{"formula": "Mn grain-boundary diffusion in the Σ = 11 (332)[1-10] symmetric tilt GB of FCC Cu", "xc": "DFT-r2SCAN", "remark": "this method missed its lab check; may depend on the cell's width", "Em of the Mn interstitial/interstitialcy along [11-3] [eV]": 1.52}
{"formula": "carbon-doped polar orthorhombic HfO2 (space group Pca2_1), C on 3.12% of anion sites, compensating V_O on 3.12% of O sites", "case": "σ = 0, Hf32C2O60 supercell", "xc": "DFT-HSE06", "remark": "not checked against measurements", "theoretical bandgap energy (counting any defect levels) [eV]": 1.79}
{"formula": "BCl3 on unpassivated, bare Ru(10-10)", "case": "1.09 intact molecules per nm²", "xc": "vdW-DF2", "remark": "at best metastable, as a reacted form is lower in r2SCAN+rVV10", "minimum B-Ru distance between adsorbate B and surface Ru [angstrom]": 2.20}
{"formula": "wurtzite beryllium oxide", "sg": "P63mc, no. 186", "case": "Pd-on-Be substitution", "xc": "DFT-r2SCAN", "remark": "this charge state isn't settled", "minimum Pd–O interatomic distance in charge state -1 [angstrom]": 2.05, "off-centre displacement of the Pd atom at charge -1 [angstrom]": 0.06, "minimum Pd–O interatomic distance in charge state -2 [angstrom]": 2.07, "off-centre displacement of the Pd atom at charge -2 [angstrom]": 0.16, "minimum Pd–O interatomic distance in charge state -4 [angstrom]": 2.17, "off-centre displacement of the Pd atom at charge -4 [angstrom]": 0.06}
{"formula": "In-Ga-O in the amorphous phase (In:Ga at. ratio 1:2)", "case": "O atom (bonded to 1 In and 2 Ga; to 2 In and 1 Ga without the defect; 3.35 Å from the defect) at interstitial H (charge -1; as a hydroxyl; nearest metals Ga at 2.5 Å, In at 2.7 Å, Ga at 3.1 Å, In at 3.2 Å and Ga at 3.2 Å)", "xc": "DFT-r2SCAN", "remark": "not checked against measurements; a learned potential made the glass; the structure isn't a minimum in HSE06; metals trap two of the electrons, and in HSE06 such forms are almost never as stable as charge +1; includes a lasting rearrangement of the glass; without the cell's charged background, about 0.2 eV higher per unit of positive charge; with the core hole its sign may differ", "O 1s binding energy shift without final-state effects, relative to the O average in the defect-free film [eV]": -0.53, "initial-state oxygen 1s core-electron binding energy minus that of the same atom without the defect [eV]": -0.02}
{"formula": "perovskite BaTiO3 with 1 Bi for Ba and 1 Sc for Ti in 8 formula units", "case": "one quasi-random cell, stress-free, space group R3m, pseudocubic axes a ≤ b ≤ c", "xc": "PBEsol on r2SCAN+rVV10 geometries", "remark": "not checked against measurements", "site-averaged aa component of the O Born effective charge tensor [e]": -2.92, "⟨Z*bb⟩ of O [e]": -2.92, "site-averaged BEC of O along c [e]": -2.92}
{"formula": "magnesium oxide (MgO)", "sg": "Fm-3m, no. 225", "case": "Ga-on-Mg substitution, total magnetic moment 1 μB for q = 0 and 0 μB for q = -1", "xc": "DFT-r2SCAN", "remark": "one charge is never the lowest (negative U); such energies were too low in their lab check", "optical ionization energy (vertical) for electron detrapping from charge -1 [eV]": 2.38, "vertical transition energy for radiative hole capture, initial charge state -1 [eV]": 3.31}
{"formula": "m-hafnium oxide", "case": "Ta-N pair (Ta_{Hf}–N_{O}), 3-fold Hf-coordinated O site, mean distance 2.08 Å, total magnetic moment 1 μB for q = +3 and 0 μB for q = +2, metastable configuration for q = +3", "xc": "DD-r2SCAN", "remark": "one charge is never the lowest (negative U); the pair isn't bound at some charges", "(3+/2+) triple donor level above the valence band [eV]": 1.78, "(3+/2+) triple donor level below the conduction band [eV]": 4.80}
{"formula": "amorphous InGaZnO_x (In/Ga/Zn molar ratio 2/3/1)", "case": "Zn atom (neighbours O at 1.89, 1.95, 1.98 and 2.30 Å; nearest metal Ga at 3.00 Å), non-defective cell, melt-quench realization 5", "xc": "LAK ΔSCF on r2SCAN geometries", "remark": "not checked against measurements; a learned potential made the glass", "Zn 2p chemical shift in binding energy, referenced to the average of all Zn sites in the defect-free film [eV]": -0.09}
{"formula": "aqueous H2O2 + HCl oxidation of the Si–H bond of SiH–H on the edge of a Si₁₀ cage (H-capped cluster model of Si(100))", "case": "1 mol dm⁻³ preassociated etchant, 3 further water molecules treated explicitly, oxidation in one elementary step", "xc": "PBE0-D3(BJ)/SMD//B3LYP-D4", "remark": "this method missed its lab check; the change with temperature is unreliable", "log₁₀(k_TST/s⁻¹) per bond (80 °C, [preassociated etchant] = 1 M)": -5.6}
{"formula": "W(110) at a terrace loading of 0.9 F/nm²", "case": "etch step *WOF2 + *F → WOF3(g) (the W is an adatom, and takes F from the terrace), surface unit cell of 1.13 nm²", "xc": "RPBE//r2SCAN+rVV10", "remark": "not checked against measurements", "ΔE_rxn (to adsorbed products) [eV]": 0.18, "E_rxn to the adsorbed product (lowest-energy configuration found) [eV]": -0.14}
{"formula": "the reaction CH3C(CH)NH2* → CH3C(C)NH2* + H* on Co/Si-terminated CoSi2(110)", "xc": "r2SCAN+rVV10//rev-vdW-DF2", "remark": "the same calculation in rev-vdW-DF2 missed its lab check", "forward activation barrier from the adsorbed reactant [eV]": 1.56}
{"formula": "vitreous Nb2O5", "case": "reaction Nb-O + CH3OH → Nb-OCH3 + H-O of one molecule with one Nb-O bond, lowest value found among bonds of this type", "xc": "r2SCAN on r2SCAN+rVV10 geometries", "remark": "the same calculation in r2SCAN+rVV10 missed its lab check on reaction energies; a learned potential made the glass; the search is unsure in glasses with a metal; the attacked bond doesn't fully break", "energy of the product minus that of the free molecule plus the empty glass [eV]": -0.35}
{"formula": "AlN(10-10), with one NH2 on each top Al and one H on each top N", "case": "band of the antisymmetric Hf-N stretch of NH2 bonded to Hf (mixed with the torsion of NH2 bonded to Al; wag of NH2 bonded to Al; one mode per cell) at the reacting site after the step N-H* + N-Hf(NH2)3* → (N)2Hf(NH2)2* + NH3 (earlier: HfCl4 binds at N-H and loses Cl as HCl, then NH3 replaces the grafted group's Cl with NH2, releasing HCl (three times)), 0.9 nm² cell", "xc": "r2SCAN+rVV10", "remark": "the product may have lower forms", "mean internuclear distance r of the bonds taking part in the stretch [angstrom]": 2.066, "axial component of the bond's Cartesian interatomic force constant [eV/Å²]": 15.4, "contrib. of named motion to band [%]": 26}
{"formula": "vitreous ZrSiO4", "case": "one Kr atom, most stable site in a single supercell, center 1.82 Å from the nearest unperturbed host atom, shortest guest–host distance d(Kr–O) = 2.80 Å", "xc": "PBE0-D3(BJ) on r2SCAN+rVV10 geometries", "remark": "not checked against measurements; a learned potential made the glass; bonds of the glass change", "solution energy (relative to the free gas, negative if bound) [eV]": 0.53}
{"formula": "Nb", "sg": "Im-3m", "case": "cleavage on the (211) plane, cut between atomic planes 1.35 Å apart", "xc": "DFT-r2SCAN", "remark": "r2SCAN probably overstates the clean faces' magnetism", "max. atomic magnetic moment (rigid opening displacement δ = 2.6 Å) [Bohr magnetons]": 0.43, "max. atomic magnetic moment (rigid opening displacement δ = 3.6 Å) [Bohr magnetons]": 0.51, "max. atomic magnetic moment (rigid cleavage, fully separated) [Bohr magnetons]": 0.52}